DFT results

rMS-RPBEl predicts that CF2OS in P21/c (remark: doubtful: it includes the strain energy of another functional's geometry) has a formation energy per atom of -0.9 eV/atom.

DFT-HSE06 predicts that CsNaMgPb in Ama2, orthorhombic (+1.5% uniaxial deformation along [001]) has a calculated Eg of 0.0 eV.

DFT-PBEsol predicts that MgTaNi2 in P4/mmm has a volume of 15 Å³/atom.

optB86b-vdW predicts that CrCo in Pnma, orthorhombic has a N(E) within ~0.2 eV of EF of 1.196 states/eV per atom.